First-principles data

1. LaCuO3 [R-3c], Hg substituting for Cu, 1 in 8: r²SCAN density of states within about 0.4 eV of the Fermi level 0.249 states/eV per atom
2. L12 TiPt<sub>3</sub> [Pm-3m], Zr<sub>Ti</sub>, with 12.5% zirconium: r2SCAN-L density of states within about 0.4 eV of the Fermi level 0.643 states/eV per atom
3. marcasite-type RuN<sub>2</sub>, C<sub>N</sub>, with 12.5% carbon: r²SCAN density of states within about 0.4 eV of the Fermi level 0.360 states/eV per atom
4. TiFe6Sn6 [P6/mmm], In substituting for Sn (site 1 of 3), 1 in 18: GGA-PBEsol (remark: not the ground state) density of states within about 0.4 eV of the Fermi level 0.863 states/eV per atom, spin polarisation near the Fermi level -19.54 %, net spin moment of the cell 38.69 μB, largest spin moment on one atom 2.146 μB
5. Y<sub>6</sub>Zn<sub>5</sub>Al [Cmmm], neutral Al<sub>Y</sub> (next to 1 Al and 7 Zn), supercell of 36 atoms: BEEF-vdW density of states within about 0.4 eV of the Fermi level 0.786 states/eV per atom
6. Ca<sub>4</sub>HfNb<sub>3</sub>N<sub>8</sub> [R-3m], neutral H<sub>i</sub>, supercell of 32 atoms: v2-sregTM density of states within about 0.4 eV of the Fermi level 0.271 states/eV per atom
7. Hf<sub>5</sub>Ti<sub>2</sub>C<sub>7</sub> [P-1], neutral V<sub>Hf</sub> (site 3 of 3), supercell of 42 atoms: LDA density of states within about 0.4 eV of the Fermi level 0.256 states/eV per atom
8. Hf<sub>2</sub>Zr<sub>2</sub>VS<sub>10</sub> [C2/m]: HSE06+D3(BJ) density of states within about 0.4 eV of the Fermi level 0.017 states/eV per atom, largest spin moment on one atom 1.115 μB
9. Sc<sub>5</sub>SbTe<sub>4</sub> [I4/m], neutral V<sub>Te</sub>, supercell of 30 atoms: r²SCAN density of states within about 0.4 eV of the Fermi level 0.630 states/eV per atom
10. Ca2MgAg3 [P-3m1], Hf substituting for Ca (site 2 of 3), 1 in 12: HISS density of states within about 0.4 eV of the Fermi level 0.444 states/eV per atom
11. Y8Ge3TeSe4 [R-3m], S substituting for Se (site 1 of 2), 1 in 8: LDA density of states within about 0.4 eV of the Fermi level 0.269 states/eV per atom
12. B2 TiRu [Pm-3m], La<sub>Ti</sub>, 1 out of 16: SOGGA density of states within about 0.4 eV of the Fermi level 0.380 states/eV per atom
13. Sc<sub>3</sub>Zn<sub>2</sub>Ga [P-3m1], Ti<sub>Sc</sub> (8-fold site), 1 out of 18: OFR2 density of states within about 0.4 eV of the Fermi level 0.678 states/eV per atom
14. Nb<sub>5</sub>Se<sub>4</sub> [I4/m], Pb<sub>Nb</sub> (7-fold site), 1 out of 15: SG4 density of states within about 0.4 eV of the Fermi level 0.528 states/eV per atom
15. β-Nb<sub>2</sub>C, Hf<sub>Nb</sub>, 1 out of 18: r²SCAN density of states within about 0.4 eV of the Fermi level 0.482 states/eV per atom
16. Ti<sub>2</sub>Ir<sub>9</sub>Ni [P4/mmm], neutral Ir<sub>Ti</sub>, supercell of 48 atoms: r²SCAN density of states within about 0.4 eV of the Fermi level 0.899 states/eV per atom